Calculated properties

Compound & Space group & Functional & Remark & Electron effective mass [m_e] \\
\hline
orthorhombic Sc$_4$Se$_5$S & #43 & r2SCAN & doubtful & 0.45 \\
orthorhombic NaLi$_2$Sb & #38 & LDA & - & 0.15 \\
rhombohedral Ca$_2$InIO$_6$ & #146 & r2SCAN & doubtful & 1.21 \\
rhombohedral KTlSr$_2$Br$_6$ & #146 & PBEsol & - & 0.91 \\